a-La2Si2O7, one N2 molecule, single-cell bottleneck, center-to-nearest-atom distance 1.68 Å in the pristine glass, closest approach 2.44 Å between N and O, evaluated at the transition state by r2SCAN+rVV10 (remark: a learned potential made the glass; bonds of the glass change; what the saddle joins is unconfirmed; the barrier is only a lower bound for its path; one of the path's saddles is unconfirmed, so the barrier may be too low) -> sum of the net Bader charges of the molecule's atoms -0.11 e, molecular bond length d 1.119 Å, greatest distance moved by any atom of the glass 1.66 Å, E_strain (glass) 1.59 eV
a-ZrSiO4, one H2 molecule, most favorable site in one cell, center to nearest glass atom 2.55 Å before insertion, shortest contact after insertion 2.43 Å for H–O, no thermal motion by r2SCAN+rVV10 (remark: a learned potential made the glass) -> sum of the net Bader charges of the molecule's atoms 0.00 e, molecular bond length d 0.747 Å, greatest distance moved by any atom of the glass 0.09 Å, E_strain (glass) 0.01 eV
hydrogenated amorphous silicon carbonitride (SiCN:H) with 21% H (modelled as Si46N32C26H28), one NH3 molecule, at one cell's bottleneck, in a ring of 10 Si, 6 C and 4 N atoms, centred 1.79 Å from the nearest atom of the undisturbed glass, closest contact H to N 1.85 Å, at the transition state by r2SCAN+rVV10 (remark: the glass is a bond-switching model; for the intact gas, which may also react with the glass) -> sum of the net Bader charges of the molecule's atoms -0.03 e, maximum intramolecular bond length d_max 1.023 Å, greatest distance moved by any atom of the glass 1.37 Å, E_strain (glass) 0.54 eV
a-Ga2O3, one N2 molecule, at one cell's bottleneck, in a ring of 5 Ga and 5 O atoms, centred 1.68 Å from the nearest atom of the undisturbed glass, closest contact N to O 2.17 Å, at the transition state by r2SCAN+rVV10 (remark: a learned potential made the glass; for the intact gas, which may also react with the glass; a lower path may be missing) -> sum of the net Bader charges of the molecule's atoms -0.21 e, molecular bond length d 1.122 Å, greatest distance moved by any atom of the glass 0.67 Å, E_strain (glass) 1.66 eV